Calculated properties

* AsSe2 [C2]: optB86b-vdW density ρ 5.14 g/cm3, energy above the convex hull of competing phases 25 meV atom⁻¹
* Sr2Bi2S5 [Pnma]: r2SCAN meta-GGA density ρ 5.17 g/cm3, energy above the convex hull of competing phases 51 meV atom⁻¹, E_coh 3.84 eV per atom
* Mg6Se5S [C2/m]: r2SCAN+rVV10 density ρ 4.00 g/cm3, energy above the convex hull of competing phases 6 meV atom⁻¹, E_coh 3.79 eV per atom
* CsK2Sc(PO4)2 [P-3m1]: r2SCAN meta-GGA density ρ 3.59 g/cm3, energy above the convex hull of competing phases -12 meV atom⁻¹, E_coh 5.34 eV per atom
* SrLaMgTaO6 [P21]: r2SCAN meta-GGA density ρ 6.90 g/cm3, energy above the convex hull of competing phases -16 meV atom⁻¹, E_coh 6.65 eV per atom
* KPt3Si [P4mm]: r2SCAN meta-GGA density ρ 11.73 g/cm3, energy above the convex hull of competing phases 139 meV atom⁻¹, E_coh 4.96 eV per atom, density of states at the Fermi energy 0.39 per eV per atom
* HfTa5Nb6 [Immm]: r2SCAN meta-GGA density ρ 12.38 g/cm3, energy above the convex hull of competing phases 35 meV atom⁻¹, E_coh 7.03 eV per atom, density of states at the Fermi energy 1.39 per eV per atom
* LaSnBi [Cmcm]: r2SCAN+rVV10 density ρ 8.55 g/cm3, E_coh 4.21 eV per atom, density of states at the Fermi energy 0.405 per eV per atom
* Ti3CrAl2 [Cmmm]: r2SCAN meta-GGA density ρ 4.54 g/cm3, energy above the convex hull of competing phases 45 meV atom⁻¹, E_coh 4.41 eV per atom, density of states at the Fermi energy 0.28 per eV per atom
* Ti3B3N [Cmcm]: r2SCAN meta-GGA density ρ 4.79 g/cm3, energy above the convex hull of competing phases 20 meV atom⁻¹, E_coh 6.64 eV per atom, density of states at the Fermi energy 0.28 per eV per atom
* RaSrO2 [R-3m]: r2SCAN meta-GGA density ρ 7.11 g/cm3, energy above the convex hull of competing phases 49 meV atom⁻¹, E_coh 4.94 eV per atom
* MoCrBe4 [P-3m1]: r2SCAN meta-GGA density ρ 5.11 g/cm3, energy above the convex hull of competing phases 37 meV atom⁻¹, E_coh 4.32 eV per atom, density of states at the Fermi energy 0.09 per eV per atom
* Nd5Se2S2 [R-3m]: r2SCAN meta-GGA density ρ 6.41 g/cm3, energy above the convex hull of competing phases 47 meV atom⁻¹, density of states at the Fermi energy 0.60 per eV per atom
* Li3Pb [Fm-3m]: r2SCAN+rVV10 density ρ 5.18 g/cm3, E_coh 2.37 eV per atom, density of states at the Fermi energy 0.309 per eV per atom [observed: density = 5.06 g/cm³ (β-Li3Bi type, X-ray density, X-ray diffraction)]
* NbW4 [C2/m]: r2SCAN meta-GGA density ρ 16.94 g/cm3, energy above the convex hull of competing phases 9 meV atom⁻¹, E_coh 7.71 eV per atom, density of states at the Fermi energy 0.37 per eV per atom
* Sr4CaMg4Co3(PO4)8 [P1]: r2SCAN+U density ρ 3.80 g/cm3, energy above the convex hull of competing phases 18 meV atom⁻¹
* NeMo12N9 [Imm2], no spin: r2SCAN meta-GGA density ρ 8.75 g/cm3, E_coh 5.07 eV per atom, density of states at the Fermi energy 0.281 per eV per atom
* Ga4Sb3As [I-42m]: r2SCAN+rVV10 density ρ 5.56 g/cm3, energy above the convex hull of competing phases 15 meV atom⁻¹, E_coh 3.20 eV per atom
* La3AlO6 [R-3]: r2SCAN meta-GGA density ρ 5.85 g/cm3, E_coh 6.72 eV per atom
* Hf4Ru5In [P4/mmm]: r2SCAN meta-GGA density ρ 13.21 g/cm3, energy above the convex hull of competing phases 12 meV atom⁻¹, E_coh 6.67 eV per atom, density of states at the Fermi energy 0.21 per eV per atom
* AuTi5N4 [P63/mmc]: DFT (PBEsol) density ρ 7.58 g/cm3, energy above the convex hull of competing phases 28 meV atom⁻¹, density of states at the Fermi energy 0.62 per eV per atom
* BaZnAsF [P4/nmm]: r2SCAN meta-GGA density ρ 5.75 g/cm3, energy above the convex hull of competing phases -25 meV atom⁻¹, E_coh 3.92 eV per atom
* Al4SnC4 [P63mc]: r2SCAN meta-GGA density ρ 4.06 g/cm3, energy above the convex hull of competing phases 215 meV atom⁻¹, E_coh 5.30 eV per atom
* rock-salt ZrO, no spin: r2SCAN meta-GGA density ρ 7.44 g/cm3, E_coh 6.71 eV per atom, density of states at the Fermi energy 0.447 per eV per atom
* BaCaMg2P2F2 [P4/nmm]: r2SCAN meta-GGA density ρ 3.38 g/cm3, energy above the convex hull of competing phases 56 meV atom⁻¹, E_coh 4.26 eV per atom
* InAl3As4 [P-43m]: r2SCAN meta-GGA density ρ 4.27 g/cm3, energy above the convex hull of competing phases 11 meV atom⁻¹, E_coh 3.63 eV per atom
* LaPt6Ga4 [P-6m2]: r2SCAN meta-GGA density ρ 14.32 g/cm3, energy above the convex hull of competing phases -6 meV atom⁻¹, E_coh 5.36 eV per atom, density of states at the Fermi energy 0.46 per eV per atom
* RbPt4Ge4 [I4/m]: r2SCAN meta-GGA density ρ 10.61 g/cm3, energy above the convex hull of competing phases -2 meV atom⁻¹, E_coh 4.83 eV per atom, density of states at the Fermi energy 0.14 per eV per atom
* Rb2Al2Sb3 [C2/m]: r2SCAN+rVV10 density ρ 4.13 g/cm3, energy above the convex hull of competing phases 56 meV atom⁻¹, E_coh 2.91 eV per atom, density of states at the Fermi energy 0.21 per eV per atom
* Y3FeGe3 [C2/m]: r2SCAN meta-GGA density ρ 6.08 g/cm3, energy above the convex hull of competing phases 37 meV atom⁻¹, E_coh 4.90 eV per atom, density of states at the Fermi energy 0.41 per eV per atom
* Mn2GaTaO6 [R3]: r2SCAN+U density ρ 6.92 g/cm3, energy above the convex hull of competing phases 43 meV atom⁻¹
* NaOCN [Cm], no spin: r2SCAN meta-GGA density ρ 1.97 g/cm3, E_coh 5.12 eV per atom